Computed values

Calculations on Ti2NbFe3 [P4/mmm] with DFT-r2SCAN yield an interband ε2 at 3 eV of 20 and an interband ε2 at 5 eV of 10.

Calculations on Mg4FeRh5 [P4/mmm] with DFT-r2SCAN yield a D(EF) of 0.36 per eV per atom.

Calculations on Cs2LaCeS4 [P2/m] with DFT-HSE06 yield a theoretical energy gap of 2.89 eV.

With DFT-r2SCAN, we obtain for KLuSe2 [R-3m] a r²SCAN energy gap without spin-orbit interaction of 2.31 eV.

With DFT-r2SCAN, we obtain for Ac2Fe2Si2C [C2/m] a plasma energy ħω_p of 0.93 eV, an RMS Fermi velocity of 2.25 ×10⁵ m/s, a ρλ of 140 ×10⁻¹⁶ Ω m², a lowest plasma frequency ωp of 0.78 eV, an ωp,max of 1.03 eV and a resistivity–mean free path product along the best axis of 113 ×10⁻¹⁶ Ω m².

Calculations on La2Mn2Se5 [Ima2] with r2SCAN+rVV10 yield a formation energy per atom of -1.62 eV per atom.

With DFT-r2SCAN, we obtain for Zr2O(AsO4)2 [C2/m] a me* along b of 2.4 m_0, an effective electron mass at 16° to the a direction of 4.2 m_0 and an electron m* at 16° relative to the a–b plane normal of 10 m_0.

With DFT-r2SCAN, we obtain for ScPdGa4 [Cmcm] an interband ε2 at 3 eV of 18 and an interband ε2 at 5 eV of 6.6.